Computed values

PtCsRbI<sub>6</sub> (#216), Sr on the Rb site, on 1 of 4 sublattice sites by rev-vdW-DF2 (remark: doubtful) -> ΔE<sub>sub</sub> -1.15 eV
ordered Cd<sub>0.2</sub>Hg<sub>0.8</sub>Te (#8), S on the Te site (site 4 of 5), on 1 of 15 sublattice sites by GGA-PBEsol -> ΔE<sub>sub</sub> 0.09 eV
Al<sub>2</sub>SrSi<sub>2</sub> (#164), K on the Sr site, on 1 of 6 sublattice sites by GGA-PBE -> ΔE<sub>sub</sub> 1.62 eV
osbornite (TiN), S on the N site, on 1 of 16 sublattice sites by LDA (remark: doubtful: it includes the strain energy of another functional's geometry) -> ΔE<sub>sub</sub> 3.36 eV
ZrTiCN (#99), Cl on the C site (next to 5 Ti and 1 Zr), on 1 of 8 sublattice sites by r²SCAN -> ΔE<sub>sub</sub> 0.99 eV
HfTiO4 (P21212), Ga substituting for Ti, 1 in 4 by SevenNet-0 (machine-learned potential) -> ΔE<sub>sub</sub> 5.24 eV
SnGeSi (#156), As on the Ge site (next to 1 Ge and 3 Sn), on 1 of 8 sublattice sites by PBE+D3(BJ) -> ΔE<sub>sub</sub> 0.21 eV
MoHfLi<sub>2</sub>O<sub>6</sub> (#146), W on the Mo site, on 1 of 4 sublattice sites by PET-OMAD-S (machine-learned potential) -> ΔE<sub>sub</sub> -1.05 eV
ordered InGa0.5Al0.5O3 (No. 187), point defect Ge_Ga, site fraction 1/4 by GGA-PBE (remark: doubtful: it includes the strain energy of another functional's geometry) -> ΔE<sub>sub</sub> 1.79 eV
SnCoO2 (R-3m), In substituting for Sn, 1 in 7 by GGA-PBEsol -> ΔE<sub>sub</sub> -0.29 eV
α-Cs<sub>3</sub>Sb<sub>2</sub>Cl<sub>9</sub> (#150), Bi on the Sb site, on 1 of 4 sublattice sites by LDA -> ΔE<sub>sub</sub> -0.22 eV
MoTiN<sub>2</sub> (#194), Mn on the Ti site, on 1 of 8 sublattice sites by GGA-PBEsol (remark: doubtful) -> ΔE<sub>sub</sub> 1.77 eV
Li2Zn2PAs (R3m), C substituting for P, under +1.2% of biaxial strain in the (0001) plane ({111} on the underlying cubic axes), 1 in 4 by r²SCAN (remark: doubtful: it includes the strain energy of another functional's geometry) -> ΔE<sub>sub</sub> 4.05 eV
rock-salt ScN, Al on the Sc site, on 1 of 16 sublattice sites by PET-OMAD-S (machine-learned potential) -> ΔE<sub>sub</sub> 2.27 eV
face-centered cubic Ru, substitutional Ir atom, on 1 of 27 sublattice sites by SevenNet-l3i5 (machine-learned potential) -> ΔE<sub>sub</sub> -0.27 eV
HfC (#186), P on the C site (site 2 of 2), on 1 of 16 sublattice sites by r2SCAN+D3(BJ)-ATM+SOC (remark: doubtful: it includes the strain energy of another functional's geometry) -> ΔE<sub>sub</sub> 0.29 eV
ordered In<sub>0.5</sub>Al<sub>0.5</sub>N (#156), Si on the In site, on 1 of 9 sublattice sites by PET-OMAD-S+D3(BJ) (machine-learned potential) -> ΔE<sub>sub</sub> -3.45 eV
WSnO<sub>5</sub> (#26), Nb on the Sn site, on 1 of 4 sublattice sites by GGA-PBE (remark: doubtful: it includes the strain energy of another functional's geometry) -> ΔE<sub>sub</sub> -4.68 eV
CuAgS (#62), Cd on the Cu site, on 1 of 8 sublattice sites by GGA-PBE -> ΔE<sub>sub</sub> 0.47 eV
trigonal Te (P3221), Bi substituting for Te, 1 in 27 by GGA-PBEsol (remark: doubtful) -> ΔE<sub>sub</sub> -0.13 eV
Ta<sub>2</sub>HfC<sub>3</sub> (#71), B on the C site (site 1 of 2), in-plane biaxial strain of -1.5%, (001) orientation (pseudocubic {110}), 1-in-15 substitution by r²SCAN -> ΔE<sub>sub</sub> 0.55 eV
AuBe5-type Cu<sub>5</sub>Lu, Pd on the Cu site (16-fold site), on 1 of 20 sublattice sites by WC (remark: doubtful: it includes the strain energy of another functional's geometry) -> ΔE<sub>sub</sub> -1.09 eV
ordered HfSe<sub>1.5</sub>Te<sub>0.5</sub> (#156), S on the Se site (site 1 of 3), on 1 of 12 sublattice sites by PBE+D3(BJ) -> ΔE<sub>sub</sub> -0.44 eV
Si5C (P3m1), P substituting for C, 1 in 4 by PET-OMAD-S (machine-learned potential) -> ΔE<sub>sub</sub> -1.66 eV